Vanadium (V, which isn't a vacancy) on Hf's site in monoclinic HfO2 (P21/c) (net spin 1 μB at charge 0 and 2 μB at charge -1) was studied in HISS + one-dimensional multiphonon theory with HSE06 coupling (remark: the host also self-traps holes; from an extrapolated curve; other routes probably dominate; such values missed their lab check badly, and real capture can be far faster), where its σ_p (direct multiphonon, 300 K, q = -1) equals 1.9e-18 cm².
Within DD-r2SCAN + one-dimensional multiphonon theory with HSE06 coupling, a pair made of F at the N position and a Ga-site vacancy in wurtzite GaN (P63mc) (M_tot = 1 μ_B at q = 0, M_tot = 0 μ_B at q = -1) (remark: from an extrapolated curve; other routes probably dominate; such values missed their lab check badly, and real capture can be far faster) is found to have a σ_p (direct multiphonon, 300 K, q = -1) of 1.8e-19 cm².